{"formula": "Ba3In8Ge3", "sg": "Immm", "xc": "r2SCAN", "Ge 4s electron count per atom (filled states)": 1.7, "barycentre of the filled part of the Ge 4s band referenced to the Fermi energy [eV]": -7.76, "Ge 4p electron count per atom (filled states)": 2.7, "barycentre of the filled part of the Ge 4p band referenced to the Fermi energy [eV]": -2.55}